Calculated properties

Crystal & Space group & System & Functional & Remark & Result \\
\hline
reaction SiH2I2* → SiHI2* + H* on Si-terminated tetragonal WSi2(112) precovered with 4.0 N(CH3)2 per nm² & - & 1.24 nm² surface supercell & rev-vdW-DF2 & this method missed its lab check on clean surfaces' barriers; the barrier may be too low, as DFT didn't follow the whole path & energy barrier for the surface reaction from the adsorbed initial state 0.72 eV; E_a of the reverse step, with the products adsorbed apart as the reference 1.13 eV; transition-state energy relative to the gas-phase reactant 0.35 eV \\
baddeleyite (ZrO2) & - & Al atom occupying a Zr lattice site, charge -1, C1 symmetry, atom: the defect's Al, with 6 O as neighbours & RPBE at r2SCAN's lattice & - & Einstein wavenumber ν̃_E in the stiffest direction with the remaining atoms held fixed 384 cm^-1 \\
3C-SiC & F-43m & Ta at an interstitial site, q = +3 & PBEsol (partly with r2SCAN force constants) + T-matrix & not checked against measurements; the defect's scattering is probably a little low; a charged defect's resonance can depend on the cell's size; from a small supercell, whose images affect the defect strongly; rough, as a distortion around the defect is nearly unstable & lowest resonant phonon-scattering frequency, sharp or broad, from the scattering phase shifts 2.6 THz \\
reaction Rh(MeCp)(chd)* + O* → Rh(MeCp)* + cyclo[CH(O)CHCH2CH2CHCH]* on Rh(211) precovered with 7.9 O per nm² & - & 1.78 nm² cell, chd: 1,3-cyclohexadiene & optB88-vdW//rev-vdW-DF2 & the same calculation in rev-vdW-DF2 missed its lab check on clean surfaces' barriers; the layer rearranges into a higher form than its reference, and a lower one may exist; an adsorbate's ring lies on the surface, and has nearly left its metal; the barrier may be too low, as DFT didn't follow the whole path; an earlier saddle may be higher & reaction barrier referenced to the separately adsorbed reactants 1.07 eV \\
low-cristobalite SiO2(101) surface with 4.9 Cl per 100 Å² & - & etch step (*O)SiCl3 + HF(g) → *OH + SiCl3F(g) (HF breaking the last Si-O back bond; once the site has reacted with 2 HCl), 1.63 nm² supercell & RPBE//r2SCAN+rVV10 & r2SCAN+rVV10 missed its lab check on barriers & ΔE‡ relative to the adsorbed reactants 0.91 eV; barrier height relative to the separated reactants 1.15 eV; reverse barrier from the adsorbed products 1.80 eV; max(E_later − E_earlier) over all pairs of states on the reaction pathway, desorption included 1.15 eV \\
an N vacancy near the interface of SiO2 on GaN(1-100) & - & 1.8 Å into the GaN from interface 2, at a site bonded to 4 Ga & HISS & one site in one model; the defect moves or rebonds away from this site; its rebonding leaves an atom further out short of a bond; not converged with the cell's size; a charge may be bound only by the small cell; the same calculation in HSE06 missed its lab check & effective correlation energy U for defect charge q = +2 -1.48 eV \\
amorphous InZnO_x (In/Zn = 1/3) & - & O atom (bonded to 1 In and 3 Zn at 1.96 to 2.14 Å), pristine, quenched model 7 & r²SCAN & such values missed their lab check; a learned potential made the glass & ¹⁷O quadrupole coupling constant (C_Q) 1.75 MHz; asymmetry parameter of the nuclear quadrupole interaction 0.63 \\
gas-phase dissociative ionization e⁻ + CoCp(PF3) → CoCp + PF3⁺ + 2 e⁻ & - & - & r2SCAN-D4//ωB97X-D3(BJ) & not checked against measurements & thermochemical threshold at 0 K 13.33 eV \\
diamond (C) & - & Ge–vacancy defect pair (Ge_C–Vac_C), q = 0, S = 1, approximate D_3d symmetry & DD-PBE0 on HSE06 geometries & such values missed their lab check; not corrected for spin contamination & axial ZFS D_SS from the spin-spin interaction alone 1092 MHz; magnitude of the transverse zero-field splitting from dipolar spin-spin coupling alone 0.00 MHz \\
pristine (110) facet of GaP & - & reaction Bi(CH3)3(g) → Bi(CH3)2* + CH3* (dissociative adsorption; Bi(CH3)2 goes to the P atom and CH3 to the Ga atom) at two bonded surface atoms (bare Ga and bare P), 1.25 nm² surface cell & r2SCAN+rVV10 & - & saddle-point distance R(Bi···P) of the bond formed in the reaction 3.14 Å; saddle-point distance R(C···Ga) of the bond formed in the reaction 2.08 Å; saddle-point distance R(Bi···C) of the bond broken in the reaction 2.85 Å \\
adsorbed C2H5 on Ru(0001) bearing 1.3 preadsorbed 2,3-dimethylbutadiene (dmbd) molecules per nm² & - & 1.59 nm² cell, dmbd: 2,3-dimethylbutadiene & optB88-vdW//rev-vdW-DF2 & the same calculation in rev-vdW-DF2 missed its lab check on clean surfaces; the clean surface's cell may differ in width & change in adsorption energy relative to the clean surface (positive = weaker binding) 0.14 eV \\
wurtzite GaN & - & Li–Mn defect pair (Li_Ga–Mn_Ga), charge 0, Cs symmetry, local vibrational mode: the 7th highest of 7, in a phonon gap & r²SCAN & its lab check passed, but had no case like this & change in harmonic vibrational wavenumber on substituting ⁶Li for ⁷Li in the defect 25.3 cm^-1 \\
amorphous indium gallium zinc oxide with an atomic ratio of In:Ga:Zn = 3:1:1 & - & O atom (neighbours Ga at 1.90 Å (which has 4 O), In at 2.09 Å (5 O), In at 2.22 Å (6 O), In at 2.43 Å (6 O); 2.0 Å from the defect) at an O vacancy (charge +2; the missing O was bonded to 2 In and 1 Ga; nearest metals Ga at 1.7 Å, In at 2.1 Å, In at 2.3 Å, In at 3.2 Å and Ga at 3.3 Å) & HSE06 ΔSCF on r2SCAN geometries & not checked against measurements; a learned potential made the glass; without the cell's charged background, about 0.2 eV higher per unit of positive charge & O 1s chemical shift in binding energy, referenced to the average of all O sites in the defect-free film 0.82 eV \\
amorphous indium gallium zinc oxide with an atomic ratio of In:Ga:Zn = 2:3:1 & - & Zn atom (bonded to 4 O; 2.68 Å from the defect) at interstitial H (charge -1; as H on metal; nearest metals In at 1.7 Å, Zn at 2.7 Å, Zn at 2.9 Å, Ga at 3.3 Å and Ga at 3.8 Å) & r²SCAN & not checked against measurements; a learned potential made the glass; usually not the lowest form at this charge; includes a lasting rearrangement of the glass; without the cell's charged background, about 0.2 eV higher per unit of positive charge; with the core hole its sign may differ & initial-state Zn 1s core-level binding energy shift relative to the Zn average in the defect-free film -0.08 eV; initial-state Zn 1s core-level shift (CLS) from the same atom's binding energy in the pristine structure -0.16 eV \\
cubic InP & F-43m & P-site O in the core of the 90° P-core Shockley partial, Burgers vector 1/6⟨112⟩, line along ⟨110⟩, glide plane (111), core structure: glide set, with the double-period reconstruction, one defect per 16.7 Å of line & r²SCAN & this method missed its lab check in Si; includes the potential of a charged line, which depends on the cell & binding energy to the dislocation (positive = attractive) for a mid-gap Fermi level, charge state -1 at the core and +1 in the bulk 1.25 eV; dislocation binding energy of the defect with charge +1, positive if attractive 0.62 eV \\
monoclinic HfO2 & - & Ag at an interstitial site, charge +2, spin 1/2, about Ci symmetry, nucleus: Ag with 4 O at 2.07 Å and 2 Hf at 2.59 Å, part of the defect and with the most spin & HSE06 & - & atomic spin population (Voronoi partitioning) 0.405 electrons; spin-up minus spin-down s occupation in the atom's PAW sphere -0.010 electrons; N_p↑ − N_p↓ in the atom's PAW sphere -0.008 electrons; d-orbital spin population in the atom's PAW sphere 0.445 electrons \\
the aqueous cleavage of the Si-Si bond of SiH(OSiH3)2-SiH3 (a cluster model of silicon's native oxide) by HF2⁻ with NH4⁺ & - & 3 further explicit waters, etchant at 1 mol/L, its parts already together, associative path & ωB97M-V/SMD//B3LYP-D4 & this method missed its lab check; the change with temperature is unreliable; B3LYP-D4 and ωB97M-V disagree, so the saddle may be misplaced & free energy of activation ΔG_act (80 °C, max. rise from reactants or any prior minimum) 83.4 kJ/mol; log10(k_Eyring/s⁻¹) per bond at 80 °C with 1 mol/L pre-associated etchant 0.5 \\
clean MgO(100) slab & - & C atom (in C5H7O2; bonded to O and 2 C; one of 2 alike) of reacted acetylacetone (enol) (split into C5H7O2 (on Mg) and H (on O)), areal coverage of 0.71 per square nanometer & r2SCAN ΔSCF on r2SCAN+rVV10 geometries & not checked against measurements; other products may be lower & initial-state part of the C 1s shift (relative to C bonded to O and 2 C in gaseous Hacac, C-O 1.25 Å, C-C 1.43 to 1.50 Å) -0.70 eV \\
amorphous GaZnO_x (Ga/Zn = 2/1) & - & O atom (bonded to 2 Ga and 1 Zn; 1.80 Å from the defect) at interstitial H (charge +1; as a hydroxyl; nearest metals Ga at 2.4 Å, Zn at 2.5 Å, Ga at 2.6 Å, Ga at 3.0 Å and Ga at 3.1 Å) & r²SCAN & not checked against measurements; a learned potential made the glass; without the cell's charged background, about 0.2 eV higher per unit of positive charge; with the core hole its sign may differ & initial-state O 1s core-level binding energy shift relative to the O average in the defect-free film 0.38 eV; initial-state O 1s core-level shift (CLS) from the same atom's binding energy in the pristine structure 0.62 eV \\
2H-AlN & - & Ti–Y defect pair (Ti_Al–Y_Al), charge 0, spin 1/2, about Cs symmetry, nucleus: Ti with 4 N at 1.96 to 2.05 Å, part of the defect and with the most spin & HSE06 & - & atomic spin population (Voronoi partitioning) 0.828 electrons; spin-up minus spin-down s occupation in the atom's PAW sphere 0.007 electrons; N_p↑ − N_p↓ in the atom's PAW sphere 0.005 electrons; d-orbital spin population in the atom's PAW sphere 0.781 electrons \\
aqueous Sn(OH)-OSnOH + HF2⁻ reaction (Sn–O cleavage, SnO cluster model) & - & 3 added explicit waters, c(etchant) = 1 mol/L, via initial addition of the new group to the metal & ωB97M-V/C-PCM//B3LYP-D4 & this method missed its lab check; the change with temperature is unreliable; rough, as its top isn't a saddle; the metal has fewer neighbors than in many solids, so may react far more easily than its film; the metal may hold too few waters; ωB97M-V's barriers on metals are below measured ones; forms with a further bridge, which can be much lower, were left out & log10 of the reaction rate per bond in 1/s from the Eyring equation at 80 °C with 1 M etchant 7.5 \\
gas-phase dissociative electron attachment e⁻ + GaMe2Ph → GaMePh⁻ + CH3 & - & - & CCSD(T)//ωB97X-D3(BJ) & not checked against measurements & thermochemical threshold at 0 K 1.97 eV \\
ordered Hf0.5Zr0.5O2 & Pc & Sc–Ta defect pair (Sc_Hf–Ta_Hf), polar orthorhombic phase, Hf and Zr in alternate (001) planes, charge +1, spin 1/2, about C1 symmetry, nucleus: Ta with 7 O at 1.92 to 2.24 Å, part of the defect, 4.35 Å from the atom with the most spin & PBEsol on HSE06 geometries & transition-metal guests' couplings missed their lab check; the isotropic part lacks core polarization & ¹⁸¹Ta anisotropic hyperfine parameter b (A∥ = a + 2b) 1.06 MHz \\
(2×1) dimer reconstruction of silicon (100) bearing one chemisorbed hydrogen atom on each dimer atom & - & reaction Si-H* + Ge(OEt)4 → Si-Ge(OEt)3* + EtOH (ligand exchange on a hydrogen-ended surface), 1.18 nm² surface cell & r2SCAN+rVV10 & crowded by its periodic images & surface-normal dipole of the simulation cell at the TS minus that of the surface before reaction (positive outwards) 0.71 e Å; Hirshfeld atomic charge q of the Si reaction center at the transition state -0.06 e; Hirshfeld atomic charge q of the H reaction center at the transition state 0.06 e; Hirshfeld atomic charge q of the Ge reaction center at the transition state 0.60 e; Hirshfeld atomic charge q of the O reaction center at the transition state -0.12 e \\
gaseous InMeI2 & - & name: diiodo(methyl)indium & binary-encounter-Bethe (BEB) theory on Hartree-Fock orbitals with an ωB97M-V threshold & this method missed its lab check & maximum total electron-impact ionization cross section 17.0 Å² \\
cubic BN & F-43m & C–Si defect pair (C_B–Si_B), charge +1, spin 1/2, about Cs symmetry, nucleus: B with 4 N at 1.54 to 1.57 Å, 2.32 Å from the atom with the most spin & DD-PBE0 on HSE06 geometries & this charge is never the stable one & isotropic hyperfine parameter a for ¹¹B 17.9 MHz; b(¹¹B) (A∥ = a + 2b) 1.40 MHz; nuclear quadrupole coupling constant of ¹¹B 0.32 MHz; atomic spin population (Voronoi partitioning) 0.019 electrons \\
SiH3CH3 on silicon-terminated tetragonal MoSi2(112) with a pre-existing (CH3)3CN coverage of 2.4 per nm² & - & 1.65 nm² surface supercell & rev-vdW-DF2 & this method missed its lab check on clean surfaces & adsorption energy, with more negative values meaning stronger binding -0.30 eV \\
gaseous GeCl3(hfac) & - & name: trichloro(hexafluoroacetylacetonato)germane & G0W0@ωB97X-D3(BJ)//ωB97X-D3(BJ) & not checked against measurements & ionisation energy of occupied level 29, counted from the highest, degenerate levels grouped 25.7 eV; ionisation energy of occupied level 30, counted from the highest, degenerate levels grouped 26.0 eV; ionisation energy of occupied level 31, counted from the highest, degenerate levels grouped 26.2 eV; ionisation energy of occupied level 32, counted from the highest, degenerate levels grouped 27.0 eV; ionisation energy of occupied level 33, counted from the highest, degenerate levels grouped 33.5 eV; ionisation energy of occupied level 34, counted from the highest, degenerate levels grouped 38.7 eV \\
W–O bond cleavage in WO2(OH)-OWO2OH (a cluster model of WO3) by NH3 in aqueous solution & - & 3 added explicit waters, c(etchant) = 1 mol/L, via initial addition of the new group to the metal & r2SCAN-D4/SMD//B3LYP-D4 & this method missed its lab check; the change with temperature is unreliable; the metal has fewer neighbors than in many solids, so may react far more easily than its film; the metal may hold too few waters; ωB97M-V's barriers on metals are below measured ones; forms with a further bridge, which can be much lower, were left out & log10 of the reaction rate per bond in 1/s from the Eyring equation at 80 °C with 1 M etchant 3.7 \\
non-crystalline Ga2O3 & - & Ga atom (neighbours O at 1.80, 1.82, 1.83 and 1.85 Å; nearest metal Ga at 3.00 Å; 4.55 Å from the defect) at an O vacancy holding one H (charge 0; as H on metal; the missing O was bonded to 3 Ga; nearest metals Ga at 1.6 Å, Ga at 1.8 Å, Ga at 2.3 Å, Ga at 3.3 Å and Ga at 3.7 Å) & HSE06 on r2SCAN geometries & not checked against measurements; a learned potential made the glass; this method's Ga and In couplings were 30 to 70% too small in two measured radicals; the isotropic part lacks core polarization; this form is never the stable one in HSE06 & ⁶⁹Ga isotropic hyperfine coupling constant 94.0 MHz; ⁶⁹Ga principal HFCC (smallest in magnitude) 90.0 MHz; ⁶⁹Ga HFC tensor principal value of intermediate magnitude 90.0 MHz; principal value of A(⁶⁹Ga) with the largest magnitude 101 MHz \\
SiO2 on the polar faces of 4H-SiC & - & Si atom (bonded to 3 O at 1.60 to 1.61 Å and 1 F at 1.60 Å; bonded to the added F; 2.6 Å into the amorphous SiO2 from the interface at the Si face (0001) of 4H-SiC) at an O vacancy with added F (charge 0; spin moment 1 μB; 1.0 Å into the amorphous SiO2 from the interface at the Si face (0001) of 4H-SiC) in a stack & PBEsol ΔSCF on HSE06 geometries & atoms' shifts narrowly missed their lab check; one small model of the interface; the frozen core made Si's shifts 12% too large in test molecules & initial-state part of the defect-induced Si 2p BE shift (same atom, with vs. without the defect) 0.64 eV; final-state relaxation contribution to the Si 2p BE shift vs. the same atom with no defect 0.02 eV \\
CH3CH(CH3)NCCH3* on Co/Si-terminated CoSi2(110) & - & - & optB88-vdW//rev-vdW-DF2 & the same calculation in rev-vdW-DF2 missed its lab check & formation energy E_f with respect to gaseous CH4, NH3 and H2 2.86 eV \\